Simulation summary

When tricarbonyl(trimethylenemethane)ruthenium adsorbed on a full inhibitor layer of 3-hexyne (bound by hexyne + H* → C6H11*; 2.5 per nm²), less one molecule per cell, on a-HfO$_2$ with an OH site density of 6.7 sites/nm² (in-plane cell area 1.19 nm²) is calculated with transition-state theory on ωB97M-V//r2SCAN+rVV10 (remark: not checked against measurements; one patch of a glass that a learned potential made; with estimated vibrations), the activation energy of non-dissociative desorption at 250 °C (Arrhenius) is 0.77 eV, the log10 of the rate coefficient for molecular desorption in s⁻¹ at 150 °C is 8.3, the log10 of the rate coefficient for molecular desorption in s⁻¹ at 250 °C is 10.1 and the log10 of the rate coefficient for molecular desorption in s⁻¹ at 350 °C is 11.3.
When tricarbonyl(trimethylenemethane)ruthenium adsorbed on a full inhibitor layer of CF3COOH (bound by CF3COOH + OH* → C2O2F3* + H2O; 3.4 per nm²), less one molecule per cell, on amorphous SiO2 with 4.1 OH per nm² (1.45 nm² cell) is calculated with transition-state theory on r2SCAN+rVV10 (remark: not checked against measurements; one patch of a glass that a learned potential made; the slab has a lower form; with estimated vibrations), the activation energy of non-dissociative desorption at 250 °C (Arrhenius) is 0.54 eV, the log10(A$_{des}$ / s⁻¹) for molecular desorption at 250 °C is 17.6, the log10 of the rate coefficient for molecular desorption in s⁻¹ at 150 °C is 11.1 and the log10 of the rate coefficient for molecular desorption in s⁻¹ at 250 °C is 12.4.
When tetrakis(dimethylamido)hafnium adsorbed on a full inhibitor layer of (dimethylamino)trimethylsilane (bound by SiMe3(NMe2) + H* → SiC3H9* + C2H7N; 2.0 per nm²), less one molecule per cell, on OH- and NH-terminated β-Si$_3$N$_4$(0001) (6.0 OH/nm², 6.0 NH/nm²) (in-plane cell area 1.50 nm²) is calculated with transition-state theory on optB88-vdW//r2SCAN+rVV10 (remark: not checked against measurements; the slab has a lower form; with estimated vibrations), the activation energy of non-dissociative desorption at 250 °C (Arrhenius) is 1.52 eV, the log10 of the rate coefficient for molecular desorption in s⁻¹ at 150 °C is 1.7, the log10 of the rate coefficient for molecular desorption in s⁻¹ at 250 °C is 5.1 and the log10 of the rate coefficient for molecular desorption in s⁻¹ at 350 °C is 7.5.
When bis(cyclopentadienyl)dimethylhafnium adsorbed on a full inhibitor layer of (dimethylamino)trimethylsilane (bound by SiMe3(NMe2) → SiC5H14N* + ½ H2; 2.0 per nm²), less one molecule per cell, on clean W(110) (in-plane cell area 1.48 nm²) is calculated with transition-state theory on r2SCAN+rVV10 (remark: not checked against measurements; with estimated vibrations), the activation energy of non-dissociative desorption at 250 °C (Arrhenius) is 2.05 eV, the log10(A$_{des}$ / s⁻¹) for molecular desorption at 250 °C is 20.3, the log10 of the rate coefficient for molecular desorption in s⁻¹ at 150 °C is -4.1, the log10 of the rate coefficient for molecular desorption in s⁻¹ at 250 °C is 0.6 and the log10 of the rate coefficient for molecular desorption in s⁻¹ at 350 °C is 3.7.
We ran transition-state theory on optB88-vdW//r2SCAN+rVV10 on tetrakis(dimethylamido)hafnium adsorbed on a full inhibitor layer of acetylacetone (enol) (bound by Hacac → C5H7O2* + ½ H2; 2.5 per nm²), less one molecule per cell, on bare Ru(0001) (1.57 nm² cell) (remark: not checked against measurements; with estimated vibrations) and found that its activation energy of non-dissociative desorption at 250 °C (Arrhenius) is 0.99 eV, its log10 of the rate coefficient for molecular desorption in s⁻¹ at 150 °C is 7.3, its log10 of the rate coefficient for molecular desorption in s⁻¹ at 250 °C is 9.6 and its log10 of the rate coefficient for molecular desorption in s⁻¹ at 350 °C is 11.1.
We ran transition-state theory on ωB97M-V//r2SCAN+rVV10 on tricarbonyl(trimethylenemethane)ruthenium adsorbed on a full inhibitor layer of (dimethylamino)trimethylsilane (bound by SiMe3(NMe2) + H* → SiC3H9* + C2H7N; 2.7 per nm²), less one molecule per cell, on a-Al$_2$O$_3$ with an OH site density of 7.2 sites/nm² (in-plane cell area 1.11 nm²) (remark: not checked against measurements; one patch of a glass that a learned potential made; the slab has a lower form; with estimated vibrations) and found that its activation energy of non-dissociative desorption at 250 °C (Arrhenius) is 0.73 eV, its log10 of the rate coefficient for molecular desorption in s⁻¹ at 150 °C is 8.8, its log10 of the rate coefficient for molecular desorption in s⁻¹ at 250 °C is 10.5 and its log10 of the rate coefficient for molecular desorption in s⁻¹ at 350 °C is 11.6.